Calculated properties

1. SbInF6 [No. 148], under biaxial strain of -0.75% in the (0001) plane: r2SCAN meta-GGA calculated minimum vertical band gap 3.915 eV
2. V2B [No. 140], under 5 GPa pressure: OFR2 V/N 10.1 Å³ per atom
3. MgBeZn2O4 [I-42m]: MACE-MPA-0 (machine-learned potential) shear modulus (VRH average) 55.14 GPa, aggregate Young's modulus Y (VRH) 145.0 GPa, elastic modulus C11 177.7 GPa, elastic modulus C12 107.0 GPa, elastic modulus C13 111.7 GPa, elastic modulus C33 158.1 GPa
4. Ba4Zr3TiO12 [No. 123], under 6 GPa pressure: DFT (PBEsol) V/N 13.7 Å³ per atom
5. Cu2S3 [No. 166]: r2SCAN meta-GGA (remark: doubtful: it includes the strain energy of another functional's geometry) heat of formation -0.02 eV/atom
6. RbPtO6I [No. 149], at the lattice parameters of KPtO6I: TPSSh calculated band gap 3.15 eV
7. Li2MgC2O6 [No. 148]: MACE-MPA-0 (machine-learned potential) elastic modulus C11 158.6 GPa, elastic modulus C12 23.58 GPa, elastic modulus C13 -16.91 GPa, elastic modulus C33 71.07 GPa, elastic modulus C44 -3.48 GPa
8. In4NP2Sb [No. 25]: PET-MAD-S 1.6 (machine-learned potential) bulk modulus 70 GPa
9. Ni2AuCuSn4 [No. 164]: HSE06 hybrid DFT (remark: without LO-TO splitting) highest phonon wavenumber at q = 0 (without LO–TO splitting) 224 cm-1
10. Cs2NpI6 [Fm-3m]: sX-LDA V/N 43.2 Å³ per atom
11. Ir5Al [P4/mmm]: HSE06 hybrid DFT calculated band gap 0.00 eV
12. Fe2PtCo2Ni2 [C2/m], on the lattice of Fe2PtPd2Ni2: DFT (PBEsol) average nearest-neighbor distance ⟨d_NN⟩ 2.498 angstrom, ⟨d_NN⟩ (Co site, 12-fold coordination) 2.616 angstrom
13. MoRh5 [No. 65]: r2SCAN meta-GGA heat of formation -0.18 eV/atom
14. MgHg3Se2Te2 [Cmm2]: TASK direction-averaged hole mass m_h (harmonic mean) 0.216 m₀
15. BaYCu2Ga2 [No. 164]: r2SCAN meta-GGA lattice parameter a 4.493 angstrom, unit cell dimension c 7.834 angstrom, calculated density 5.974 g/cc, average nearest-neighbor distance ⟨d_NN⟩ 2.816 angstrom, minimum distance from Ba to its nearest neighbors 3.577 angstrom, largest Ba–ligand distance in the first coordination shell 3.917 angstrom
16. Hf3Zr3PdSb2 [No. 189], (0001)-plane biaxial strain: +4.5%, cell clamped out of plane: PET-OMAD-S (machine-learned potential) elastic strain energy 64.60 meV atom⁻¹, mean in-plane stress σ_∥ (positive = tensile) 10.25 GPa